First-principles data

compound & case & method & remark & result \\
\hline
the reaction Zr(CH3O)(MeCp)* → Zr(MeCp)* + CH3O* on Al-terminated D023-ZrAl3(110) & - & rev-vdW-DF2 & this method puts whole depositions too far uphill & reaction energy relative to isolated adsorbed species, without coadsorbate interactions -0.09 eV \\
aqueous HF2⁻-induced Ge–Ge bond cleavage in Ge(OGeH3)3–GeH3, a cluster model for germanium beneath its native oxide & 3 extra explicit H2O, [etchant] = 1 M, associative pathway & PBE0-D3(BJ)/SMD//B3LYP-D4 & this method missed its lab check; rough, as its top isn't a saddle; ωB97M-V's barriers for Ge and SiGe are far above those from measured etch rates & maximum Gibbs energy rise from the reactants or any minimum to a later transition state at 25 °C 146.5 kJ/mol; log10 k (Eyring, per bond, k in s⁻¹, 25 °C, 1 M etchant) -12.9 \\
gaseous S(OEt)2 & name: diethoxosulfur & PBE0-D3(BJ)//ωB97X-D3(BJ) & not checked against measurements & VIE 8.35 eV; ionization energy (adiabatic) 7.75 eV; EA_adiab 0.20 eV; VDE (anion) 2.48 eV \\
interstitial Mo in amorphous Al3O3N & q = 0, ensemble mean over amorphous models, lowest-energy site in each & DD-PBE0 on r2SCAN geometries & not checked against measurements; a learned potential made the glass & incorporation energy relative to an isolated Mo atom -0.99 eV \\
Si & substitutional Au dopant paired with a substitutional Ga dopant, N↑ − N↓ equivalent to 1 μB at q = +1 and 2 μB at q = 0 & HSE06 & the spin is unsure; such values missed their lab check & photoluminescence linewidth at 0 K for recombination of a conduction-band electron with the defect in charge state +1 0.09 eV; emission linewidth at 0 K for hole capture by the 0 charge state 0.07 eV \\
Σ5 (310) symmetric tilt grain boundary about the [001] axis in L12 Al3Sc, with Ag substituting for Al & with 1.89 solute atoms per square nanometre & PBEsol + Landauer transport & the same calculation in r2SCAN missed its lab check on pure metals' clean boundaries; may not be converged & segregation-induced change in GB specific resistance 0.16 fΩ m²; specific resistance 1.92 fΩ m²; average reflection probability R 52.7 %; area-normalised Landauer conductance, G/A 0.2747 ×10¹⁵ S/m² \\
gaseous Ru(CO)4(PH3) & name: tetracarbonyl(phosphine)ruthenium & r2SCAN-D4//ωB97X-D3(BJ) & not checked against measurements & adiabatic electron affinity (AEA) with the anion as a loose complex of fragments 1.03 eV; anion vertical detachment energy (anion consists of loosely bound fragments) 2.56 eV \\
cubic diamond (C) & Mg–vacancy pair, lowest formation energy configuration for each q & r²SCAN & the spin is unsure & P_min (q = 0), lowest principal value of the elastic dipole tensor Pij (P > 0 for expansion) 9.7 eV; median of the three elastic dipole tensor eigenvalues for the defect with charge 0 (positive when the crystal tends to expand) 21.1 eV; largest principal value of the elastic dipole tensor in charge state 0 (positive for lattice expansion) 21.1 eV \\